| Formula | Functional | Remark | Result |
|---|---|---|---|
| AlH2Cp adsorbed on Al-terminated γ-TiAl(110) | rev-vdW-DF2 | a bond is so stretched that an adsorbate may be little more than its pieces; some starts fell apart, so it may be short-lived | shortest Al–Ti bond length between adsorbate and surface 2.60 Å; nearest-neighbor distance from adsorbate Al to surface Al 2.76 Å; shortest H–Ti bond length between adsorbate and surface 1.84 Å; shortest H–Al bond length between adsorbate and surface 1.76 Å; largest Al-C bond length inside the adsorbate 2.48 Å; maximum C-C bond length within the adsorbate 1.46 Å |
| AlCpCl adsorbed on Al-terminated Al3Ti(110) | rev-vdW-DF2 | - | shortest Al–Ti bond length between adsorbate and surface 2.58 Å; nearest-neighbor distance from adsorbate Al to surface Al 2.83 Å; shortest Cl–Al bond length between adsorbate and surface 2.44 Å; maximum C-C bond length within the adsorbate 1.45 Å; largest Al-C bond length inside the adsorbate 2.49 Å; adsorbate Al–Cl bond length 2.36 Å |